First-principles data

At the harmonic transition-state theory on RPBE//rev-vdW-DF2 level, C–H bond scission in C5H6* to give C5H5* and H* on Rh(100) shows a decadic logarithm of the forward rate coefficient in s⁻¹ at 200 °C of 11.4, a decadic logarithm of the forward rate coefficient in s⁻¹ at 300 °C of 11.7, a decadic logarithm of the forward rate coefficient in s⁻¹ at 400 °C of 11.9, a log10 of the reverse rate coefficient in s⁻¹ per surface site at 300 °C, for unit coverages of the reacting species of 4.6 and a log10 of the reactive sticking coefficient at 300 °C of 0.0. According to harmonic transition-state theory on optB88-vdW//rev-vdW-DF2, the elementary step Zn(C$_{2}$H$_{5}$)$_{2}$* → Zn(C$_{2}$H$_{5}$)* + C$_{2}$H$_{5}$* on Ir(111) at an Cl precoverage of 6.8 nm⁻² (supercell area of 1.03 nm²) (remark: the same calculation in rev-vdW-DF2 missed its lab check on clean surfaces' barriers; an adsorbed state may be short-lived; it may split as it lands; the saddle is mainly another motion than the bond's breaking; may be too fast, as any rise to the separated fragments isn't counted) has a decadic logarithm of the forward rate coefficient in s⁻¹ at 200 °C of 11.9, a decadic logarithm of the forward rate coefficient in s⁻¹ at 300 °C of 11.9 and a decadic logarithm of the forward rate coefficient in s⁻¹ at 400 °C of 11.9. According to harmonic transition-state theory on RPBE//rev-vdW-DF2, the elementary step Mo(C$_{6}$H$_{6}$)$_{2}$* → Mo(C$_{6}$H$_{6}$)* + C$_{6}$H$_{6}$* over Mo(110) in the presence of 9.1 preadsorbed CO species per nm² (supercell area of 1.75 nm²) (remark: the program warned about an electronic state; the barrier may be too high, as the path starts above the reactants' lowest state; the path may rise further; only an estimate, as no saddle converged; may be too fast, as any rise to the separated fragments isn't counted; the reactant is unbound in this method, so this means little) has a decadic logarithm of the forward rate coefficient in s⁻¹ at 200 °C of 0.6, a decadic logarithm of the forward rate coefficient in s⁻¹ at 300 °C of 2.7 and a decadic logarithm of the forward rate coefficient in s⁻¹ at 400 °C of 4.1. At the harmonic transition-state theory on RPBE//rev-vdW-DF2 level, the surface reaction HCOOH* → HCO* + OH* on the (0001) facet of Ru precovered with 2.5 acac nm⁻² (1.59 nm² cell, acac: acetylacetonate) (remark: the reactant is unbound in this method, so this means little) shows a decadic logarithm of the forward rate coefficient in s⁻¹ at 200 °C of 13.0, a decadic logarithm of the forward rate coefficient in s⁻¹ at 300 °C of 13.1 and a decadic logarithm of the forward rate coefficient in s⁻¹ at 400 °C of 13.1. At the harmonic transition-state theory on r2SCAN+rVV10//rev-vdW-DF2 level, the reaction CH2CHNH2* → CHCHNH2* + H* on Al-terminated NiAl(100) (remark: the same calculation in rev-vdW-DF2 missed its lab check on barriers) shows a decadic logarithm of the forward rate coefficient in s⁻¹ at 200 °C of 0.1, a decadic logarithm of the forward rate coefficient in s⁻¹ at 300 °C of 2.4, a decadic logarithm of the forward rate coefficient in s⁻¹ at 400 °C of 4.0, a log10 of the reverse rate coefficient in s⁻¹ per surface site at 300 °C, for unit coverages of the reacting species of -0.5 and a log10 of the reactive sticking coefficient at 300 °C of 0.0. At the harmonic transition-state theory on RPBE//rev-vdW-DF2 level, the reaction Ti(CH3)2Cp2* → Ti(CH2)(CH3)Cp2* + H* on Si-terminated C54-TiSi2(111) precovered with 2.8 (Cp) per nm² (supercell area of 1.82 nm²) (remark: the layer rearranges into a higher form than its reference, and a lower one may exist; may be too fast, as any rise to the separated fragments isn't counted; the reactant is unbound in this method, so this means little) shows a decadic logarithm of the forward rate coefficient in s⁻¹ at 200 °C of -5.1, a decadic logarithm of the forward rate coefficient in s⁻¹ at 300 °C of -2.3 and a decadic logarithm of the forward rate coefficient in s⁻¹ at 400 °C of -0.2. According to harmonic transition-state theory on optB88-vdW//rev-vdW-DF2, the reaction Al(CH3)2Cl* → Al(CH3)2* + Cl* on Al-terminated RuAl(100) precovered with 1.9 chd per nm² (1.61 nm² cell, chd: 1,3-cyclohexadiene) (remark: the same calculation in rev-vdW-DF2 missed its lab check on clean surfaces' barriers; may be too fast, as any rise to the separated fragments isn't counted) has a decadic logarithm of the forward rate coefficient in s⁻¹ at 200 °C of 7.3, a decadic logarithm of the forward rate coefficient in s⁻¹ at 300 °C of 8.3, a decadic logarithm of the forward rate coefficient in s⁻¹ at 400 °C of 9.0 and a common logarithm of the reaction probability per surface collision from the gas phase at 300 °C, layer blocking not included of 0.0. At the harmonic transition-state theory on RPBE//rev-vdW-DF2 level, the step Co(CH$_{3}$CH(CH$_{3}$)NCHCNCH(CH$_{3}$)CH$_{3}$)* → Co* + CH$_{3}$CH(CH$_{3}$)NCHCNCH(CH$_{3}$)CH$_{3}$* on the (110) face of CoSi$_{2}$, Co/Si-terminated (remark: an earlier saddle may be higher) shows a decadic logarithm of the forward rate coefficient in s⁻¹ at 200 °C of 10.4, a decadic logarithm of the forward rate coefficient in s⁻¹ at 300 °C of 10.8, a decadic logarithm of the forward rate coefficient in s⁻¹ at 400 °C of 11.0 and a log10 of the reverse rate coefficient in s⁻¹ per surface site at 300 °C, for unit coverages of the reacting species of 6.3. According to harmonic transition-state theory on RPBE//rev-vdW-DF2, the CH$_{2}$C(CH)NH* → CH$_{2}$C(CH)N* + H* step on the (101) face of Al/Cu-terminated θ-CuAl$_{2}$ (remark: a pose that displaces a surface atom is lower) has a decadic logarithm of the forward rate coefficient in s⁻¹ at 200 °C of 0.7, a decadic logarithm of the forward rate coefficient in s⁻¹ at 300 °C of 2.8 and a decadic logarithm of the forward rate coefficient in s⁻¹ at 400 °C of 4.4. At the harmonic transition-state theory on optB88-vdW//rev-vdW-DF2 level, the reaction HfHCp(NH)* → HfH(Cp)* + NH* on Hf/N-terminated HfN(100) (remark: the same calculation in rev-vdW-DF2 missed its lab check on barriers) shows a decadic logarithm of the forward rate coefficient in s⁻¹ at 200 °C of -11.3, a decadic logarithm of the forward rate coefficient in s⁻¹ at 300 °C of -7.1, a decadic logarithm of the forward rate coefficient in s⁻¹ at 400 °C of -4.1 and a log10 of the reverse rate coefficient in s⁻¹ per surface site at 300 °C, for unit coverages of the reacting species of 8.9. At the harmonic transition-state theory on RPBE//rev-vdW-DF2 level, the decomposition of SiH$_{2}$I$_{2}$* to SiHI$_{2}$* + H* over Ni/Si-terminated NiSi(111) in the presence of coadsorbed CO (8.6 nm⁻²) (supercell area of 1.16 nm²) (remark: the surface itself rearranges; it may split as it lands; the layer rearranges into a higher form than its reference, and a lower one may exist; the barrier may be too low, as DFT didn't follow the whole path; the reactant is unbound in this method, so this means little) shows a decadic logarithm of the forward rate coefficient in s⁻¹ at 200 °C of -17.8, a decadic logarithm of the forward rate coefficient in s⁻¹ at 300 °C of -12.5 and a decadic logarithm of the forward rate coefficient in s⁻¹ at 400 °C of -8.8. According to harmonic transition-state theory on RPBE//rev-vdW-DF2, the reaction Al(C2H5)(acac)* → Al(C2H5)* + acac* on Al/Cu-terminated η2-CuAl(001) (axes b < c < a) (acac: acetylacetonate) has a decadic logarithm of the forward rate coefficient in s⁻¹ at 200 °C of 0.8, a decadic logarithm of the forward rate coefficient in s⁻¹ at 300 °C of 3.4, a decadic logarithm of the forward rate coefficient in s⁻¹ at 400 °C of 5.2 and a log10 of the reverse rate coefficient in s⁻¹ per surface site at 300 °C, for unit coverages of the reacting species of 6.1. According to harmonic transition-state theory on optB88-vdW//rev-vdW-DF2, the reaction Zr(MeCp)* + H* → Zr* + MeCpH* on Al-terminated D023-ZrAl3(110) (MeCpH: 1-methylcyclopentadiene) (remark: the same calculation in rev-vdW-DF2 missed its lab check on barriers; the path's real top is probably higher; a lower minimum lies just before the saddle; only an estimate, as no saddle converged) has a log10 of the forward reaction rate per site in s⁻¹ at unit coverages and 200 °C of -19.1, a log10 of the forward reaction rate per site in s⁻¹ at unit coverages and 300 °C of -13.5 and a log10 of the forward reaction rate per site in s⁻¹ at unit coverages and 400 °C of -9.6. According to harmonic transition-state theory on r2SCAN+rVV10//rev-vdW-DF2, CHCHCHC* → CCHCHC* + H* on the Al-terminated Ni$_{2}$Al$_{3}$(10-11) surface (remark: the same calculation in rev-vdW-DF2 missed its lab check on barriers) has a decadic logarithm of the forward rate coefficient in s⁻¹ at 200 °C of -3.4, a decadic logarithm of the forward rate coefficient in s⁻¹ at 300 °C of -0.4, a decadic logarithm of the forward rate coefficient in s⁻¹ at 400 °C of 1.7 and a log10 of the reverse rate coefficient in s⁻¹ per surface site at 300 °C, for unit coverages of the reacting species of 0.6. According to harmonic transition-state theory on RPBE//rev-vdW-DF2, the bond scission of adsorbed SiHBr$_{3}$ that gives SiHBr$_{2}$* and Br* on tungsten (110) (remark: it probably has a faster way to split; the reactant is unbound in this method, so this means little) has a decadic logarithm of the forward rate coefficient in s⁻¹ at 200 °C of 12.2, a decadic logarithm of the forward rate coefficient in s⁻¹ at 300 °C of 12.3 and a decadic logarithm of the forward rate coefficient in s⁻¹ at 400 °C of 12.4.